DFT results

DFT-r2SCAN predicts that substitutional Ga solute on the Ru site at the (0001) deformation fault (I2) in ruthenium metal [No. 194] (remark: this method missed its lab check; the reference site may not be converged) has a Δγ per 1% of sites (dilute random solution estimate) of -27.2 mJ/m².
DFT-r2SCAN gives substitutional Zr solute on the Os site at the (0001) deformation fault (I2) in osmium [No. 194] (remark: this method missed its lab check) a Δγ per 1% of sites (dilute random solution estimate) of -32.6 mJ/m².
r2SCAN (VASP) predicts that substitutional Bi solute on the As site at a coherent (111) twin boundary in gallium(III) arsenide [No. 216] (rotational twin, charge state 0) (remark: not checked against measurements; no larger than its uncertainty) has a change in the fault energy per 1% of sites (of the As sites, estimated for a dilute random solution) of 0.0 mJ/m².
DFT-r2SCAN predicts that substitutional Ti solute on the Cu site at a coherent (111) twin boundary in copper [No. 225] (remark: this method missed its lab check) has a Δγ per 1% of sites (dilute random solution estimate) of 0.6 mJ/m².
DFT-r2SCAN predicts that Pt-site Ti at the (111) ISF in platinum [No. 225] (remark: this method missed its lab check) has a Δγ per 1% of sites (dilute random solution estimate) of -5.8 mJ/m².
DFT-r2SCAN gives Ir-site As at the (111) ISF in iridium [No. 225] (remark: this method missed its lab check) a Δγ per 1% of sites (dilute random solution estimate) of -19.6 mJ/m².
r2SCAN (VASP) gives Al-site Bi at the (111) ISF in aluminum [No. 225] (remark: this method missed its lab check) a Δγ per 1% of sites (dilute random solution estimate) of -9.7 mJ/m².
DFT-r2SCAN gives substitutional Si solute on the Ti site at the (0001) deformation fault (I2) in titanium [No. 194] (remark: this method missed its lab check; this method probably overstates the magnetism) a Δγ per 1% of sites (dilute random solution estimate) of -21.0 mJ/m².
DFT-r2SCAN predicts that Rh-site Co at the (111) ISF in rhodium metal [No. 225] (remark: this method missed its lab check; this method probably overstates the magnetism) has a Δγ per 1% of sites (dilute random solution estimate) of -8.8 mJ/m².
DFT-r2SCAN gives substitutional Nb solute on the Zr site at the (0001) deformation fault (I2) in zirconium [No. 194] (remark: this method missed its lab check) a Δγ per 1% of sites (dilute random solution estimate) of -8.0 mJ/m².
DFT-r2SCAN gives substitutional Ti solute on the Au site at a coherent (111) twin boundary in gold [No. 225] (remark: this method missed its lab check) a Δγ per 1% of sites (dilute random solution estimate) of 1.9 mJ/m².